## interstitial H in amorphous In-Ga-Zn oxide (In:Ga:Zn = 1:1:4)
HSE06 (relaxed in HSE06) results
remark: a learned potential made the glass; probably too shallow; leaves out levels buried in the valence band
inter-site standard deviation of the occupied Kohn-Sham eigenvalue of H, charge -1: 0.20 eV

## monoclinic ZrO<sub>2</sub>, (C<sub>O</sub>–Mg<sub>Zr</sub>) defect complex, charge +2, at a 3-fold site of O, C1 symmetry, local vibrational mode: the 2nd highest of 3, mainly a stretch of O-C
HSE06 at r2SCAN's lattice results
remark: its lab check passed, but had no case like this
wave number within the harmonic approximation: 1189 cm⁻¹

## gas-phase ion-pair formation e⁻ + B(O)Me → BMe⁺ + O⁻ + e⁻
PBE0-D3(BJ)//ωB97X-D3(BJ) results
remark: not checked against measurements
0 K thermochemical limit for the reaction: 16.44 eV

## I/Ti<sub>5</sub>Si<sub>3</sub>(0001) adlayer system with atomic I on the mixed Si/Ti termination, lateral cell area: 1.44 nm²
harmonic free energies on optB88-vdW//rev-vdW-DF2 results
remark: not checked against measurements; rough, and ignores reactions
equilibrium areal density of the adsorbate at 200 °C and an I2 pressure of 10 Pa: 6.3 per nm²
equilibrium areal density of the adsorbate at 300 °C and an I2 pressure of 10 Pa: 6.3 per nm²
equilibrium areal density of the adsorbate at 400 °C and an I2 pressure of 10 Pa: 6.3 per nm²

## the aqueous equilibrium [B(OH)3] + H4SiO4 ⇌ [B(H3SiO4)(OH)2] + H2O, ligand, in any protonation state: silicate
DLPNO-CCSD(T)/CBS//B3LYP-D4 plus ωB97M-V/SMD solvation with no outer waters results
remark: not checked against measurements, and ωB97M-V/SMD's mean absolute error on binding constants is 8.1 log units
logarithm of the equilibrium constant (log_10 K) at 25 °C: -1.4

## bare Mo(110), reaction [C5H14NSi]* + Ru(EtCp)2 → EtCp* + [C5H14NSi]Ru(EtCp)* (Ru(EtCp)2 = bis(ethylcyclopentadienyl)ruthenium) at a full inhibitor layer of (dimethylamino)trimethylsilane (bound by SiMe3(NMe2) → SiC5H14N* + ½ H2; 2.0 per nm²), 1.54 nm² cell, gas at 10 Pa
transition-state theory on rev-vdW-DF2//r2SCAN+rVV10 results
remark: not checked against measurements; from a constrained structure, not a true saddle; the final products' energy is unknown; with estimated vibrations
common logarithm of the net per-site reaction rate in s⁻¹ at 150 °C, competition from other reactions ignored: -44.8
common logarithm of the net per-site reaction rate in s⁻¹ at 250 °C, competition from other reactions ignored: -36.5
common logarithm of the net per-site reaction rate in s⁻¹ at 350 °C, competition from other reactions ignored: -30.8

## unsupported 8-cation-layer (101) slab cleaved from ferroelectric o-Hf<sub>0.5</sub>Zr<sub>0.5</sub>O<sub>2</sub> (Pca21), alternating hafnium and zirconium planes, polar direction c, 1 by 2 cell of area 74 Å² in which the positive face gains 3 OH⁻ and the negative face gains 3 H⁺
r2SCAN+rVV10 results
remark: not checked against measurements
effective CN in cation plane 7, counted from the surface toward which the polarization points: 6.4
effective CN in cation plane 8, counted from the surface toward which the polarization points: 5.1

## diamond cubic Si (Fd-3m), Ge on Si's site next to interstitial Si, charge 0, Cs symmetry, atom: the defect's Si, with 4 Si and 1 Ge as neighbours
r²SCAN results
on-site IFC along the stiffest principal axis (rest of the lattice fixed): 14.4 eV/Å²
on-site IFC (intermediate axis, other atoms fixed): 7.70 eV/Å²
lowest eigenvalue of the single-atom Hessian (all other atoms frozen): 4.68 eV/Å²

## the gas-phase oxidative addition CuCl + SiH2Cl2 → CuH(SiHCl2)Cl
transition-state theory with Eckart tunneling on PW6B95-D3(BJ)//ωB97X-D3(BJ) results
remark: the same calculation in ωB97M-V missed its lab check on rates; part of the path wasn't followed, so the barrier may be higher; needs a change of spin, so may be far slower; may be far slower at low pressure; a path in another spin may be far faster
base-10 logarithm of the bimolecular rate constant in cm³ molecule⁻¹ s⁻¹ for the triplet path at 100 °C in the high-pressure limit: -47.6
base-10 logarithm of the bimolecular rate constant in cm³ molecule⁻¹ s⁻¹ for the triplet path at 200 °C in the high-pressure limit: -40.3
base-10 logarithm of the bimolecular rate constant in cm³ molecule⁻¹ s⁻¹ for the triplet path at 300 °C in the high-pressure limit: -35.6
base-10 logarithm of the bimolecular rate constant in cm³ molecule⁻¹ s⁻¹ for the triplet path at 400 °C in the high-pressure limit: -32.3

## bare Cu(111), reaction Hf(MeCp)2Me(OMe) → Hf(MeCp)2(OMe)* + Me* (Hf(MeCp)2Me(OMe) = methoxo(methyl)bis(methylcyclopentadienyl)hafnium) at a full inhibitor layer of butanethiol (bound by BuSH → C4H9S* + ½ H2; 6.1 per nm²), 1.48 nm² cell, gas at 10 Pa
transition-state theory on r2SCAN+rVV10 results
remark: not checked against measurements; a product has no bond to the surface, and might desorb; a surface atom is drawn up, over an unknown barrier; from a constrained structure, not a true saddle; the product can fall back, so it assumes a further step that takes 1 s; with estimated vibrations
common logarithm of the net per-site reaction rate in s⁻¹ at 150 °C, competition from other reactions ignored: -44.2
common logarithm of the net per-site reaction rate in s⁻¹ at 250 °C, competition from other reactions ignored: -38.7
common logarithm of the net per-site reaction rate in s⁻¹ at 350 °C, competition from other reactions ignored: -34.9

## Ir adatom on a free-standing graphene sheet with a C monovacancy edged by 3 N dopants, one on each rim site, at its landing site
r2SCAN+rVV10 results
remark: the spin state depends on the k-mesh
Hirshfeld spin moment of Ir: 1.30 μB
net spin moment: 2 μB

## O + Bi system (two neutral atoms in free space), most stable electronic state found, E = 0 for the dissociated atoms
scalar-relativistic CCSD(T) results
remark: not checked against measurements
two-body interaction energy at 0.35 Å separation: 2848.8 eV
two-body interaction energy at 0.4 Å separation: 2004.7 eV
two-body interaction energy at 0.45 Å separation: 1450.3 eV
two-body interaction energy at 0.5 Å separation: 1067.3 eV
two-body interaction energy at 0.6 Å separation: 599.2 eV
two-body interaction energy at 0.7 Å separation: 352.0 eV

## amorphous InGaZnO4 (cooled at 270 K/ps), O atom (bonded to 1 In and 3 Zn at 1.91 to 2.30 Å), defect-free, quenched sample 4
LAK on r2SCAN geometries results
remark: such values missed their lab check; a learned potential made the glass
¹⁷O QCC (C_Q): 3.34 MHz

## OH⁻-induced Si–C bond scission in Si(OSiH<sub>3</sub>)<sub>2</sub>(OH)–CH<sub>3</sub> (low-k OSG cluster model) in aqueous solution, 3 additional explicit H₂O, etchant at 1 mol L⁻¹, associative reaction path
LC-ωPBE-D3(BJ)/SMD//B3LYP-D4 results
remark: this method missed its lab check
G(reactant complex) − G(separated reactants) at 25 °C: -7.2 kJ/mol
Gibbs free energy of the first transition state (Si-O bond formation and H transfer) relative to the separated reactants at 25 °C: 61.5 kJ/mol
free energy of the adduct intermediate relative to the isolated reactants at 25 °C: 34.1 kJ/mol
Gibbs free energy of TS2 (Si–C bond cleavage with H transfer) relative to the separated reactants at 25 °C: 145.5 kJ/mol
G<sub>rel</sub> of the product complex (25 °C, reference: infinitely separated reactants): -91.2 kJ/mol

## tetragonal (P42/nmc) phase of ZrO<sub>2</sub> doped with Al on 18.8% of cation sites, with 4.69% of the O sites vacant for charge compensation, 0 GPa, Zr<sub>26</sub>Al<sub>6</sub>O<sub>61</sub> quasirandom supercell, single configuration
r2SCAN+rVV10 results
remark: the tetragonal cell is distorted, and is tetragonal only on average
mean Born effective charge on Al atoms: 3.26 e
mean Born effective charge on Zr atoms: 5.18 e
mean Born effective charge on O atoms: -2.53 e

## gas-phase reaction Co(Me-amd)2 → Co(Me-amd)(CH3) + CH3NCNCH3, Me-amd: N,N'-dimethylacetamidinate
rev-vdW-DF2//PBE0-D3(BJ) results
remark: the same calculation in ωB97M-V missed its lab check on main-group barriers; the saddle lies below the separated products; a ground state's spin is unsure; a bond opens before this saddle, over an unknown barrier
enthalpy of activation at 298 K for a single step: 204.0 kJ/mol

## Σ59 (553)[1-10] symmetric tilt grain boundary in diamond-cubic C
r²SCAN results
shortest C–C interatomic distance: 1.47 Å

## gaseous POI2, name: diiodooxophosphorus
CCSD(T)//ωB97X-D3(BJ) results
remark: not checked against measurements
vertical IE: 8.79 eV
first adiabatic ionization energy: 8.15 eV
vertical first electron affinity: 2.94 eV
EA_ad: 3.78 eV
vertical detachment energy (VDE) of the anion: 4.01 eV

## gaseous Ru(CO)2, name: dicarbonylruthenium
binary-encounter-Bethe (BEB) theory on Hartree-Fock orbitals with an ωB97M-V threshold results
remark: not checked against measurements; Hartree-Fock's electronic state may differ from DFT's
maximum total EI cross section: 11.6 Å²
incident electron energy at maximum ionization cross section: 84 eV

## In-Ga-Zn oxide (amorphous, 2:3:1 metal atomic ratio), Ga atom (bonded to 5 O; to 4 O without the defect; 3.64 Å from the defect) at an O vacancy holding one H (charge +1; as H on metal; the missing O was bonded to 1 In, 2 Ga and 1 Zn; nearest metals Ga at 2.0 Å, Ga at 2.2 Å, Zn at 2.2 Å, In at 2.6 Å and Ga at 2.9 Å)
r²SCAN results
remark: such values missed their lab check; a learned potential made the glass; includes a lasting rearrangement of the glass
nuclear quadrupole coupling constant C_Q of ⁷¹Ga: 17.7 MHz
quadrupole asymmetry parameter η: 0.13

## LaRh3Si2 (P6/mmm)
TASK results
remark: not checked against measurements; the lattice has imaginary phonons at 295 K in one or more functionals
a-axis ρ₀λ figure of merit in the constant-mean-free-path approximation: 41.8 ×10⁻¹⁶ Ω m²
ρ₀λ product along c (constant mean free path approximation): 8.36 ×10⁻¹⁶ Ω m²
ρλ averaged over directions at constant λ: 17.9 ×10⁻¹⁶ Ω m²

## Pt(110) surface carrying 18.4 adsorbed chlorine atoms per nm², with no termination before adsorption, reaction HCl(g) → Cl(surface) + 1/2 H2(g), A = 0.87 nm² per surface cell
r2SCAN+rVV10 results
remark: this method missed its lab check; a rebuilt layer, which a real surface needn't reach; its electronic state is in doubt; r2SCAN+rVV10's magnetism here may be an artefact
ΔE<sub>r</sub> averaged over coverage from 0 to this value: -0.31 eV

## In-Ga-Zn oxide (amorphous, 3:1:2 metal atomic ratio), O atom (bonded to 3 In; 3.73 Å from the defect) at an O vacancy holding one H (charge +1; as H on metal; the missing O was bonded to 3 In; nearest metals In at 2.0 Å, In at 2.0 Å, In at 2.2 Å, Ga at 3.5 Å and Zn at 3.7 Å)
LAK on r2SCAN geometries results
remark: such values missed their lab check; a learned potential made the glass
¹⁷O QCC (C_Q): 3.49 MHz

## WOBr⁺ + Br + 2e⁻ channel in electron ionization of gaseous WOBr<sub>2</sub>
CCSD(T)//ωB97X-D3(BJ) results
remark: not checked against measurements; some of this molecule's thresholds have a large triples correction; a ground state's spin is unsure
0 K thermochemical limit for the reaction: 12.37 eV